DFT results

Within r2SCAN+D3(BJ)-ATM, Au1 Ca8 Pd3 [P422] is found to have a ΔE_f of -0.53 eV/atom. Within r2SCAN+rVV10+SOC, Cu2 Mg1 Se4 Si1 [Pmn2₁] is found to have a ΔE_f of -0.62 eV/atom. Within PET-OMat-S (machine-learned potential), Ge4 Hf1 V4 W2 Zr1 [I4mm] is found to have a ΔE_f of -0.32 eV/atom. Ag1 Ba2 F1 O2 [R3̄m] was studied in r2SCAN, where its ΔE_f equals -2.48 eV/atom. Cd4S3Se [P3m1] was studied in PBEsol, where its ΔE_f equals -0.60 eV/atom. RuCu2 [Immm] was studied in MACE-MPA-0 (machine-learned potential), where its ΔE_f equals 0.30 eV/atom. Within r2SCAN+rVV10, Cr4 Se3 Te5 [R3] is found to have a ΔE_f of -0.41 eV/atom. Mo1 Pt2 Se8 Sn1 [P2/m] was studied in rMS-RPBEl (remark: doubtful: it includes the strain energy of another functional's geometry), where its ΔE_f equals -0.22 eV/atom. Within PBEsol+D3(BJ), N2IBrCl2 [P-1] (remark: doubtful: it includes the strain energy of another functional's geometry) is found to have a ΔE_f of -0.28 eV/atom. Within LDA, Ba1 Ga3 Zn1 [I4̄m2] is found to have a ΔE_f of -0.46 eV/atom. Within r2SCAN, Al2 S2 Te1 [C2/m] (remark: doubtful: it includes the strain energy of another functional's geometry) is found to have a ΔE_f of -0.93 eV/atom. S1 Sc6 Se5 [P6̄2m] was studied in HSE06, where its ΔE_f equals -1.80 eV/atom. Al1 Bi1 Cu1 [P6₃mc] was studied in HSE06, where its ΔE_f equals 0.13 eV/atom. Ge1 Nb1 Ni1 [P6₃mc] was studied in MS-B86bl, where its ΔE_f equals -0.48 eV/atom. Se2 Te2 V1 Zr1 [P3m1] was studied in rVV10, where its ΔE_f equals -0.73 eV/atom. Within vdW-DF, Ga1 Ir2 Ti1 [I4/mmm] (remark: doubtful: it includes the strain energy of another functional's geometry) is found to have a ΔE_f of -0.73 eV/atom. Within r2SCAN+SOC, Al4 In3 P4 Sb3 [R3m] (remark: doubtful: it includes the strain energy of another functional's geometry) is found to have a ΔE_f of -0.33 eV/atom. Au1 Ga3 Sc3 Si2 [P6̄2m] was studied in WC, where its ΔE_f equals -0.66 eV/atom. Ca1 Cr1 Mn1 P2 [I4̄m2] was studied in RPA@PBEsol (remark: doubtful: it includes the strain energy of another functional's geometry), where its ΔE_f equals -0.71 eV/atom. Within LDA, BaMgHfSe4 [P4/nbm] (remark: doubtful: it includes the strain energy of another functional's geometry) is found to have a ΔE_f of -1.40 eV/atom. Within AM05, C1 Mg1 Sc1 Zr2 [P4/mmm] is found to have a ΔE_f of -0.34 eV/atom. Cu1 In1 Y1 [P6̄2m] was studied in r2SCAN, where its ΔE_f equals -0.52 eV/atom. Within MACE-MPA-0 (machine-learned potential), In1 N3 Sc1 Y1 [P2/m] is found to have a ΔE_f of -1.09 eV/atom. Br2 Cl1 F4 I1 Rb4 [Amm2] was studied in SevenNet-l3i5 (machine-learned potential), where its ΔE_f equals -1.89 eV/atom. Cu1 In1 S4 Si1 [I4̄] was studied in r2SCAN, where its ΔE_f equals -0.72 eV/atom. Cu1 Mg1 Te2 [Amm2] was studied in LDA, where its ΔE_f equals -0.30 eV/atom. Ga2 In2 N3 Sb1 [Amm2] was studied in PBEsol+D3(BJ), where its ΔE_f equals 0.06 eV/atom. BaAg2Pb2 [I4/mmm] was studied in RPA@r2SCAN (remark: doubtful: it includes the strain energy of another functional's geometry), where its ΔE_f equals -0.28 eV/atom. Within PET-OMAD-S (machine-learned potential), Pb3 S2 Se1 [Immm] is found to have a ΔE_f of -0.54 eV/atom. As1 B4 P1 Sb2 [R3m] was studied in PBEsol, where its ΔE_f equals 0.18 eV/atom. NiAsTe [Pmn21] was studied in r2SCAN+rVV10, where its ΔE_f equals -0.22 eV/atom. Within TM, Al4SnAs2Se [I-42m] is found to have a ΔE_f of -0.25 eV/atom.